First-principles data

Ti4IrAu [P4/mmm] by r2SCAN+SOC → density of states within about 0.2 eV of the Fermi level 0.452 states/eV per atom
Sr4In2Ga [R-3m], (10-11) surface, 9.5 Å film by HSE06 → density of states within about 0.2 eV of the Fermi level 1.107 states/eV per atom
Bi<sub>2</sub>GaIn<sub>6</sub>, film with its surfaces parallel to the (001) planes, approximately 8 Å thick, indexed in the ordered unit cell, with Mg on the outermost In sites by HSE06 → density of states within about 0.2 eV of the Fermi level 0.424 states/eV per atom
Mo<sub>2</sub>V [C2/m], (001)-oriented surface, 13.1 Å slab by HSE06 → density of states within about 0.2 eV of the Fermi level 0.545 states/eV per atom
TeY<sub>5</sub> [P4/mmm] by LDA → density of states within about 0.2 eV of the Fermi level 1.496 states/eV per atom
AuCoCu<sub>4</sub>Sn<sub>6</sub> [C2/m], (100)-oriented surface, 6.2 Å slab by PBEsol → density of states within about 0.2 eV of the Fermi level 0.582 states/eV per atom
C<sub>4</sub>HfMoNb<sub>2</sub> [C2/m], (010)-oriented surface, 6.3 Å slab by BEEF-vdW → density of states within about 0.2 eV of the Fermi level 0.441 states/eV per atom
Au<sub>2</sub>MnSn<sub>6</sub> [Immm], (110)-oriented surface, 11.1 Å slab by r²SCAN → density of states within about 0.2 eV of the Fermi level 0.439 states/eV per atom, spin polarisation near the Fermi level -9.44 %, largest spin moment on one atom 4.085 μB
Al<sub>3</sub>Ge<sub>2</sub>Sc<sub>3</sub>Zn [P-62m], (10-10)-oriented surface, 17.6 Å slab by r²SCAN → density of states within about 0.2 eV of the Fermi level 0.410 states/eV per atom
AgIrMoW [Pmma], (100)-oriented surface, 8.9 Å slab by HSEsol → density of states within about 0.2 eV of the Fermi level 0.612 states/eV per atom
RhSi<sub>2</sub>Ti<sub>2</sub> [C2/m], (001)-oriented surface, 7.9 Å slab by vdW-DF2 → density of states within about 0.2 eV of the Fermi level 1.046 states/eV per atom
MgScZr [P4/nmm], (100)-oriented surface, 8.0 Å slab by r2SCAN+rVV10 → density of states within about 0.2 eV of the Fermi level 1.228 states/eV per atom
SSc<sub>2</sub>Si, film with its surfaces parallel to the (11-20) planes, t<sub>film</sub> ≈ 7 Å, surface ∥ parent {110}_cubic, outermost Sc → Y by PBEsol (remark: doubtful) → density of states within about 0.2 eV of the Fermi level 0.517 states/eV per atom
Co<sub>5</sub>GeSi<sub>4</sub> [P4/m] by BEEF-vdW → density of states within about 0.2 eV of the Fermi level 0.663 states/eV per atom
Nb<sub>3</sub>Sn<sub>2</sub>V<sub>4</sub> [P-3m1], (11-20)-oriented surface, 6.7 Å slab by HSE06 → density of states within about 0.2 eV of the Fermi level 0.612 states/eV per atom
Ge2Si3C5 [Imm2] by MS-B86bl → density of states within about 0.2 eV of the Fermi level 0.136 states/eV per atom
Ge<sub>4</sub>PdPt<sub>2</sub> [R-3m], (11-20)-oriented surface, 4.0 Å slab by PBEsol → density of states within about 0.2 eV of the Fermi level 0.607 states/eV per atom
RhV<sub>7</sub> [I4/mmm], (100)-oriented surface, 10.4 Å slab by r²SCAN → density of states within about 0.2 eV of the Fermi level 0.943 states/eV per atom
iridium monosilicide (IrSi) [P2<sub>1</sub>/c], (100)-oriented surface, 12.6 Å slab by r²SCAN → density of states within about 0.2 eV of the Fermi level 0.375 states/eV per atom
Au<sub>2</sub>Ge<sub>2</sub>MgSr [P-3m1], (11-20)-oriented surface, 8.9 Å slab by TM (remark: doubtful) → density of states within about 0.2 eV of the Fermi level 0.512 states/eV per atom
AgMg<sub>2</sub>Sr, film with its surfaces parallel to the (001) planes, thickness of about 13 Å, with substitution of the outermost Mg by Li by PBEsol (remark: doubtful) → density of states within about 0.2 eV of the Fermi level 0.640 states/eV per atom
IrRh<sub>3</sub> [Pmmm], (110)-oriented surface, 8.8 Å slab by PBEsol (remark: doubtful) → density of states within about 0.2 eV of the Fermi level 1.393 states/eV per atom
NiCu3 [P4/mmm] by mBEEF → density of states within about 0.2 eV of the Fermi level 0.518 states/eV per atom, mean Fermi velocity 5.521 10⁵ m/s
MgSnZr, film with its surfaces parallel to the (001) planes, approximately 8 Å thick, indexed in the ordered unit cell, with Pb on the outermost Sn sites by HISS → density of states within about 0.2 eV of the Fermi level 0.380 states/eV per atom